formula & case & theory & remark & result \\
\hline
Ti atom inserted into amorphous LaAlO₃ & cell average, taking the minimum-energy configuration from each cell & r2SCAN+rVV10 on r2SCAN geometries & not checked against measurements; a learned potential made the glass; charge or spin leaves the guest in some cells; inside a band & (0/+1) charge transition level above the VBM 4.29 eV \\
amorphous mixed oxide of indium, gallium and zinc in the atomic proportions 2:3:1 & In atom (bonded to 5 O; to 6 O without the defect; 2.62 Å from the defect) at an O vacancy (charge 0; the missing O was bonded to 1 In and 2 Ga; nearest metals Ga at 1.7 Å, Ga at 1.8 Å, In at 2.6 Å, In at 3.2 Å and Zn at 3.5 Å) & LAK on r2SCAN geometries & such values missed their lab check, which had only other elements; a learned potential made the glass & C_Q(¹¹⁵In) 337 MHz \\
amorphous GaZnO_x (Ga/Zn = 1/2) & O atom (bonded to 4 Zn; 2.79 Å from the defect) at interstitial H (charge -1; as H on metal; nearest metals Zn at 1.7 Å, Ga at 1.7 Å, Zn at 2.7 Å, Zn at 3.0 Å and Zn at 3.1 Å) & HSE06 on r2SCAN geometries & such values missed their lab check; a learned potential made the glass; usually not the lowest form at this charge & ¹⁷O NMR quadrupolar coupling parameter C_Q -0.93 MHz \\
Ar at the Σ13 (510)[001] symmetric tilt grain boundary in bcc Mo & one solute atom per 0.76 nm² & DFT (PBEsol) & the same calculation in r2SCAN missed its lab check & E_seg at the most favorable segregation site, relative to a substitutional site in bulk Mo (negative if bound) -2.06 eV \\